DFT results

Q: What does r2SCAN ΔSCF on r2SCAN+rVV10 geometries give for a surface Zn atom (bonded to 3 O, and to O of the adsorbate; 1.6 Å below the adsorbate-free surface's top heavy atom) beside intact adsorbed EtOH on pristine am-InGaZnO4 surface (adsorbate coverage of 0.86 per nm²) (remark: its lab check passed, but had no case like this; one small patch, and a learned potential made the glass; its calibration, in a metal, may not carry over)?
A: The core-level Zn 2p3/2 binding energy (from the vacuum level of the adsorbate-free surface, calibrated to one measured line) is 1027.49 eV.

Q: What does PBEsol ΔSCF on r2SCAN+rVV10 geometries give for a surface Zn atom (bonded to 5 O; 1.2 Å below the adsorbate-free surface's top heavy atom; one of 2 alike) beside the adsorbed product of the step OH* + EtSH → SEt* + H2O on hydroxylated wurtzite ZnO(0001), with 5.6 bridging OH per nm² (coverage 0.92 per nm²) (remark: its lab check passed, but had no case like this; the slab has an unscreened polarization field; the slab's own field lowers the top's lines by roughly 0.2 eV against the substrate's; its calibration, in a metal, may not carry over; the product may have lower forms)?
A: The core-level Zn 2p3/2 binding energy (from the vacuum level of the adsorbate-free surface, calibrated to one measured line) is 1024.18 eV.